At the PBEsol level, a neutral Al vacancy (site 2 of 3) in InGaAl3P5 (P1) (40-atom cell) (remark: doubtful: the moment doesn't fit the electron count, so bands are partly filled on this k-mesh) shows a total magnetic moment per cell of 0.570 Bohr magnetons and a maximum atom-resolved spin moment of 0.125 Bohr magnetons.